| Formula | Space group | Case | Theory | Remark | Result |
|---|---|---|---|---|---|
| rock-salt MgO | - | Pb_{Mg}, net spin 1 μB at charge +1 and 0 μB at charge 0 | HSE06 | - | ΔQ (+1/0) 1.04 amu^½ Å; maximum atomic displacement between charge states +1 and 0 0.09 Å |
| diamond cubic Si | Fd-3m | Bi on Si's site next to Sb on Si's site, net spin 1 μB at charge +1 and 0 μB at charge 0 | HISS | it has rearranged away from the named sites; the pair isn't bound at some charges | ΔQ (+1/0) 10.27 amu^½ Å; maximum atomic displacement between charge states +1 and 0 0.75 Å |
| oxygen vacancy near the Al2O3/Al0.25Ga0.75N(0001) interface | - | 3.1 Å into the amorphous Al2O3 from interface 1, the Ga face, (0001), of Al0.25Ga0.75N against Al2O3, at a site bonded to 3 Al | HSE06 | one site in one model; not converged with the cell's size; a lower structure may be missing; this method missed its lab check; includes rebonding | ΔQ (+2/0) 14.5 amu^½ Å |
| InGaZnO4 | #10 | N_{O}–Si_{Ga}, with its cations ordered, on the O site with 2 Ga + 2 Zn neighbours at a mean 2.03 Å, net spin 0 μB at charge +2 and 1 μB at charge +1, in a metastable form at charge +2 | HISS | - | ΔQ (+2/+1) 6.27 amu^½ Å; maximum atomic displacement between charge states +2 and +1 0.71 Å |
| HfZrO4 | #7 | La_{Zr}, net spin 3 μB at charge +2 and 2 μB at charge +1 | HISS | the same atoms are lower as another defect; the spin is unsure | ΔQ (+2/+1) 3.59 amu^½ Å; maximum atomic displacement between charge states +2 and +1 0.18 Å |
| monoclinic Ga2O3 | - | V_{Ga}–H_{i}, on the Ga site with 4 O neighbours at a mean 1.84 Å, net spin 1 μB at charge +1 and 2 μB at charge 0, in a metastable form at charge +1 | HISS | may be a broken-symmetry spin state; one charge is never the lowest (negative U); the spin is unsure | ΔQ (+1/0) 2.56 amu^½ Å; maximum atomic displacement between charge states +1 and 0 0.18 Å |
| 4H-SiC | - | N_{C}–V_{C}, on the hexagonal site of C and the quasi-cubic site of C, net spin 0 μB at charge +3 and 1 μB at charge +2, in a metastable form at charge +2 | r2SCAN | the pair isn't bound at some charges | ΔQ (+3/+2) 1.62 amu^½ Å; maximum atomic displacement between charge states +3 and +2 0.18 Å |
| alpha-Al2O3 | R-3c | Cl on O's site, net spin 1 μB at charge 0 and 0 μB at charge -1 | DD-r²SCAN | one charge is never the lowest (negative U) | ΔQ (0/-1) 2.06 amu^½ Å; maximum atomic displacement between charge states 0 and -1 0.22 Å |
| cassiterite (SnO2) | - | Ir_{Sn}, net spin 1 μB at charge +2 and 2 μB at charge +1 | DD-r²SCAN | - | ΔQ (+2/+1) 1.48 amu^½ Å; maximum atomic displacement between charge states +2 and +1 0.08 Å |
| wurtzite AlN | P63mc | interstitial Al, net spin 0 μB at charge +1 and 1 μB at charge 0 | r2SCAN | - | ΔQ (+1/0) 2.59 amu^½ Å; maximum atomic displacement between charge states +1 and 0 0.38 Å |
| monoclinic HfO2 | - | Ba_{Hf}–V_{O}, on the O site with 3 Hf neighbours at a mean 2.08 Å, net spin 0 μB at charge -2 and 1 μB at charge -3 | HISS | - | ΔQ (-2/-3) 2.19 amu^½ Å; maximum atomic displacement between charge states -2 and -3 0.11 Å |
| monoclinic ZrO2 | - | vanadium on the Zr site, net spin 2 μB at charge -1 and 3 μB at charge -2 | HSE06 | - | ΔQ (-1/-2) 2.13 amu^½ Å; maximum atomic displacement between charge states -1 and -2 0.23 Å |
| C | #227 | Pd_{C}, net spin 1 μB at charge +1 and 2 μB at charge 0 | HISS | the spin is unsure | ΔQ (+1/0) 1.48 amu^½ Å; maximum atomic displacement between charge states +1 and 0 0.12 Å |
| wurtzite GaN | #186 | F_{N}–S_{N}, net spin 0 μB at charge +3 and 1 μB at charge +2, in a metastable form at charge +3 | HISS | one charge is never the lowest (negative U); the pair isn't bound at some charges | ΔQ (+3/+2) 4.12 amu^½ Å; maximum atomic displacement between charge states +3 and +2 0.66 Å |
| A-La2O3 | - | Sc_{La}, net spin 1 μB at charge +1 and 0 μB at charge 0 | DD-r²SCAN | - | ΔQ (+1/0) 3.41 amu^½ Å; maximum atomic displacement between charge states +1 and 0 0.14 Å |
| alpha-quartz SiO2 | #154 | Zr_{Si}–H_{i}, net spin 1 μB at charge 0 and 0 μB at charge -1, in a metastable form at charge -1 | r2SCAN | one charge is never the lowest (negative U) | ΔQ (0/-1) 9.73 amu^½ Å; maximum atomic displacement between charge states 0 and -1 1.31 Å |